First-principles data

Q: What does Stillinger-Weber (force field) give for a sheet of MoTe2 (+1% biaxial strain in its plane) (remark: without LO-TO splitting)?
A: The maximum zone-center phonon frequency (no LO-TO splitting) is 332 cm^-1.